Computed values

Ga3InBP5 [R3m], biaxial ε_∥ = -0.75%, (11-20) plane | hybrid DFT (HSE06) | computed min. direct gap 0.935 eV | strain-induced change in total energy 1.473 meV/atom | mean in-plane stress σ_∥ (positive = tensile) -1.440 GPa
PbMg2F6 [P-31m] | DFT (PBEsol) | G_H 29.99 GPa | Young's modulus (Voigt–Reuss–Hill average) 78.98 GPa | elastic constant C11 119.7 GPa | elastic constant C12 57.17 GPa | elastic constant C13 54.41 GPa